amorphous In-Ga oxide (In:Ga = 1:2), O atom (bonded to 2 In and 1 Ga; 3.78 Å from the defect) at an O vacancy (charge +2; the missing O was bonded to 2 In and 1 Ga; nearest metals In at 2.2 Å, In at 2.3 Å, Ga at 2.8 Å, Ga at 3.3 Å and Ga at 3.5 Å) | DFT-r2SCAN (remark: such values missed their lab check; a learned potential made the glass; includes a lasting rearrangement of the glass) | quadrupole coupling C_Q of ¹⁷O: 5.34 MHz | field-gradient asymmetry η: 0.20
amorphous In-Ga-Zn-O (In:Ga:Zn = 3:1:1), O atom (bonded to 2 In and 1 Zn at 1.92 to 2.22 Å), pristine, quenched model 5 | DFT-r2SCAN (remark: such values missed their lab check; a learned potential made the glass) | quadrupole coupling C_Q of ¹⁷O: 5.45 MHz | field-gradient asymmetry η: 0.32
amorphous oxide of In and Ga in the atomic ratio 1:5, O atom (bonded to 3 Ga; 2.04 Å from the defect) at an O vacancy with two H 4.0 and 5.8 Å away (charge +2; as one H on metal and a hydroxyl; the missing O was bonded to 3 Ga; the metals nearest to the vacant site are Ga at 2.1 Å, Ga at 2.2 Å, Ga at 2.6 Å, Ga at 2.8 Å and Ga at 3.0 Å) | LAK on r2SCAN geometries (remark: such values missed their lab check; a learned potential made the glass; includes a lasting rearrangement of the glass) | quadrupole coupling C_Q of ¹⁷O: 4.54 MHz
amorphous Ga-Zn oxide (Ga:Zn = 5:1), O atom (bonded to 3 Ga at 1.82 to 1.92 Å) (the lower in coupling of 2 such), defect-free, quenched sample 4 | HSE06 on r2SCAN geometries (remark: such values missed their lab check; a learned potential made the glass) | quadrupole coupling C_Q of ¹⁷O: 5.33 MHz
amorphous In-Ga-Zn-O (In:Ga:Zn = 2:3:1), O atom (bonded to 4 Ga at 1.87 to 2.14 Å), pristine, quenched model 3 | DFT-r2SCAN (remark: such values missed their lab check; a learned potential made the glass) | quadrupole coupling C_Q of ¹⁷O: 2.67 MHz | field-gradient asymmetry η: 0.86
amorphous InGaZnO4 generated with a cooling rate of 270 K/ps, O atom (bonded to 2 Ga and 1 Zn; 2.33 Å from the defect) at an O vacancy (charge +2; the missing O was bonded to 1 In and 2 Ga; nearest metals Ga at 2.0 Å, In at 2.1 Å, In at 2.8 Å, Ga at 3.0 Å and Ga at 3.1 Å) | HSE06 on r2SCAN geometries (remark: such values missed their lab check; a learned potential made the glass) | quadrupole coupling C_Q of ¹⁷O: 5.84 MHz
amorphous In-Ga-Zn-O (In:Ga:Zn = 3:2:1), O atom (bonded to 2 In and 1 Ga; 3.87 Å from the defect) at interstitial H (charge +1; as a hydroxyl; nearest metals In at 2.6 Å, In at 2.6 Å, Ga at 2.6 Å, Ga at 2.7 Å and In at 3.0 Å) | HSE06 on r2SCAN geometries (remark: such values missed their lab check; a learned potential made the glass) | quadrupole coupling C_Q of ¹⁷O: 5.57 MHz
amorphous oxide of In and Ga in the atomic ratio 2:1, O atom (bonded to 3 In and 1 Ga; 3.28 Å from the defect) at an O vacancy (charge 0; the missing O was bonded to 3 In; nearest metals In at 1.7 Å, In at 2.0 Å, In at 2.2 Å, In at 3.2 Å and In at 3.3 Å) | LAK on r2SCAN geometries (remark: such values missed their lab check; a learned potential made the glass) | quadrupole coupling C_Q of ¹⁷O: 3.31 MHz
amorphous oxide of Ga and Zn in the atomic ratio 1:5, O atom (bonded to 1 Ga and 2 Zn; 3.88 Å from the defect) at interstitial H (charge +1; as a hydroxyl; nearest metals Zn at 2.4 Å, Zn at 2.4 Å, Zn at 2.5 Å, Zn at 2.5 Å and Zn at 2.7 Å) | HSE06 on r2SCAN geometries (remark: such values missed their lab check; a learned potential made the glass) | quadrupole coupling C_Q of ¹⁷O: 6.01 MHz
amorphous oxide of In and Ga in the atomic ratio 1:1, O atom (bonded to 2 In and 2 Ga; 2.65 Å from the defect) at an O vacancy (charge 0; the missing O was bonded to 3 In and 1 Ga; nearest metals Ga at 1.5 Å, In at 2.0 Å, In at 2.4 Å, In at 2.5 Å and Ga at 3.5 Å) | HSE06 on r2SCAN geometries (remark: such values missed their lab check; a learned potential made the glass) | quadrupole coupling C_Q of ¹⁷O: 4.51 MHz
amorphous oxide of Ga and Zn in the atomic ratio 1:1, O atom (bonded to 2 Ga and 2 Zn at 1.85 to 2.15 Å) (the lower in coupling of 2 such), pristine, quenched model 3 | DFT-r2SCAN (remark: such values missed their lab check; a learned potential made the glass) | quadrupole coupling C_Q of ¹⁷O: -2.74 MHz | field-gradient asymmetry η: 0.27
amorphous oxide of In and Zn in the atomic ratio 5:1, O atom (bonded to 3 In; 2.98 Å from the defect) at an O vacancy with one H 3.7 Å away (charge -1; as H on metal; the missing O was bonded to 3 In; the metals nearest to the vacant site are In at 1.9 Å, In at 2.0 Å, In at 2.4 Å, In at 2.7 Å and Zn at 4.0 Å) | HSE06 on r2SCAN geometries (remark: such values missed their lab check; a learned potential made the glass; the structure isn't a minimum in HSE06; it may ionize in a larger cell; metals trap two of the electrons, and in HSE06 such forms are almost never as stable as charge +1; the sign means little, as η is near 1) | quadrupole coupling C_Q of ¹⁷O: 4.52 MHz
amorphous In-Zn oxide (In:Zn = 1:2), O atom (bonded to 1 In and 3 Zn at 1.91 to 2.40 Å), defect-free, quenched sample 3 | HSE06 on r2SCAN geometries (remark: such values missed their lab check; a learned potential made the glass) | quadrupole coupling C_Q of ¹⁷O: 3.23 MHz
amorphous In2O3, O atom (bonded to 4 In; 2.64 Å from the defect) at an O vacancy with one H 2.6 Å away (charge -1; as H on metal; the missing O was bonded to 4 In; the metals nearest to the vacant site are In at 1.8 Å, In at 2.1 Å, In at 2.3 Å, In at 3.0 Å and In at 3.9 Å) | DFT-r2SCAN (remark: such values missed their lab check; a learned potential made the glass; it may ionize in a larger cell; metals trap two of the electrons, and in HSE06 such forms are almost never as stable as charge +1) | quadrupole coupling C_Q of ¹⁷O: 1.93 MHz | field-gradient asymmetry η: 0.63
amorphous In-Ga-Zn-O (In:Ga:Zn = 1:3:6), O atom (bonded to 2 Ga and 1 Zn; 3.78 Å from the defect) at interstitial H (charge +1; as a hydroxyl; nearest metals Ga at 2.4 Å, Ga at 2.5 Å, Zn at 2.8 Å, In at 3.4 Å and Zn at 3.5 Å) | HSE06 on r2SCAN geometries (remark: such values missed their lab check; a learned potential made the glass) | quadrupole coupling C_Q of ¹⁷O: 5.58 MHz
amorphous-phase Ga2O3, O atom (bonded to 3 Ga at 1.83 to 1.98 Å), pristine, quenched model 7 | HSE06 on r2SCAN geometries (remark: such values missed their lab check; a learned potential made the glass) | quadrupole coupling C_Q of ¹⁷O: 4.90 MHz
amorphous oxide of Ga and Zn in the atomic ratio 1:2, O atom (bonded to 1 Ga and 3 Zn; 3.86 Å from the defect) at interstitial H (charge +1; as a hydroxyl; nearest metals Zn at 2.5 Å, Ga at 2.5 Å, Zn at 2.6 Å, Zn at 2.9 Å and Zn at 3.1 Å) | HSE06 on r2SCAN geometries (remark: such values missed their lab check; a learned potential made the glass) | quadrupole coupling C_Q of ¹⁷O: -2.86 MHz
amorphous Ga-Zn oxide (Ga:Zn = 2:1), O atom (bonded to 2 Ga and 1 Zn; 3.98 Å from the defect) at an O vacancy holding two H (charge 0; as two H on metals; the missing O was bonded to 2 Ga and 1 Zn; nearest metals Ga at 1.7 Å, Zn at 1.8 Å, Ga at 2.1 Å, Ga at 3.0 Å and Ga at 3.3 Å) | DFT-r2SCAN (remark: such values missed their lab check; a learned potential made the glass) | quadrupole coupling C_Q of ¹⁷O: 5.67 MHz | field-gradient asymmetry η: 0.26
amorphous oxide of In and Zn in the atomic ratio 2:1, O atom (bonded to 3 In and 1 Zn; 2.83 Å from the defect) at an O vacancy holding one H (charge +1; as H on metal; the missing O was bonded to 3 In; nearest metals In at 2.0 Å, In at 2.3 Å, In at 3.4 Å, In at 3.6 Å and In at 3.8 Å) | LAK on r2SCAN geometries (remark: such values missed their lab check; a learned potential made the glass; the sign means little, as η is near 1) | quadrupole coupling C_Q of ¹⁷O: 2.12 MHz
amorphous oxide of In and Zn in the atomic ratio 1:1, O atom (bonded to 3 In and 1 Zn at 1.99 to 2.38 Å), pristine, quenched model 7 | DFT-r2SCAN (remark: such values missed their lab check; a learned potential made the glass; the sign means little, as η is near 1) | quadrupole coupling C_Q of ¹⁷O: 2.04 MHz | field-gradient asymmetry η: 1
amorphous In-Ga-Zn-O (In:Ga:Zn = 1:4:1), O atom (bonded to 1 In and 2 Ga at 1.84 to 2.11 Å), pristine, quenched model 3 | DFT-r2SCAN (remark: such values missed their lab check; a learned potential made the glass) | quadrupole coupling C_Q of ¹⁷O: 5.87 MHz | field-gradient asymmetry η: 0.09
amorphous In-Ga-Zn oxide (In:Ga:Zn = 1:2:1), O atom (bonded to 1 In and 2 Ga; 2.89 Å from the defect) at an O vacancy holding one H (charge -1; as H on metal; the missing O was bonded to 2 In and 1 Ga; nearest metals Zn at 1.6 Å, Ga at 1.7 Å, In at 2.3 Å, In at 2.5 Å and In at 3.7 Å) | HSE06 on r2SCAN geometries (remark: such values missed their lab check; a learned potential made the glass; metals trap two of the electrons, and in HSE06 such forms are almost never as stable as charge +1) | quadrupole coupling C_Q of ¹⁷O: 6.06 MHz
amorphous In-Ga-Zn oxide (In:Ga:Zn = 2:1:2), O atom (bonded to 1 In, 1 Ga and 1 Zn at 1.86 to 2.07 Å), defect-free, quenched sample 6 | HSE06 on r2SCAN geometries (remark: such values missed their lab check; a learned potential made the glass) | quadrupole coupling C_Q of ¹⁷O: 5.97 MHz
amorphous In-Ga-Zn oxide (In:Ga:Zn = 2:1:3), O atom (bonded to 1 Ga and 2 Zn; 2.77 Å from the defect) at an O vacancy holding one H (charge +1; as H on metal; the missing O was bonded to 1 Ga and 3 Zn; nearest metals Zn at 1.8 Å, Zn at 2.0 Å, Zn at 2.3 Å, Ga at 2.9 Å and Zn at 3.4 Å) | DFT-r2SCAN (remark: such values missed their lab check; a learned potential made the glass) | quadrupole coupling C_Q of ¹⁷O: 4.10 MHz | field-gradient asymmetry η: 0.51
amorphous In-Ga-Zn oxide (In:Ga:Zn = 1:3:2), O atom (bonded to 2 Ga and 2 Zn; 2.51 Å from the defect) at an O vacancy (charge 0; the missing O was bonded to 1 In, 2 Ga and 1 Zn; nearest metals In at 1.6 Å, Ga at 2.0 Å, Zn at 2.1 Å, Ga at 2.2 Å and Zn at 3.6 Å) | HSE06 on r2SCAN geometries (remark: such values missed their lab check; a learned potential made the glass) | quadrupole coupling C_Q of ¹⁷O: 1.82 MHz
amorphous In-Ga-Zn-O (In:Ga:Zn = 2:1:1), O atom (bonded to 4 In; 3.38 Å from the defect) at interstitial H (charge +1; as a hydroxyl; nearest metals Zn at 2.5 Å, In at 2.5 Å, Ga at 2.7 Å, In at 2.7 Å and In at 2.9 Å) | DFT-r2SCAN (remark: such values missed their lab check; a learned potential made the glass; includes a lasting rearrangement of the glass) | quadrupole coupling C_Q of ¹⁷O: -2.26 MHz | field-gradient asymmetry η: 0.60
amorphous In-Ga-Zn-O (In:Ga:Zn = 1:1:4), O atom (bonded to 1 In and 3 Zn; 2.60 Å from the defect) at an O vacancy holding one H (charge -1; as H on metal; the missing O was bonded to 1 In and 3 Zn; nearest metals Zn at 1.7 Å, Zn at 1.9 Å, Zn at 2.0 Å, In at 2.4 Å and Zn at 3.6 Å) | HSE06 on r2SCAN geometries (remark: such values missed their lab check; a learned potential made the glass; it may ionize in a larger cell; metals trap two of the electrons, and in HSE06 such forms are almost never as stable as charge +1; includes a lasting rearrangement of the glass; the sign means little, as η is near 1) | quadrupole coupling C_Q of ¹⁷O: 2.05 MHz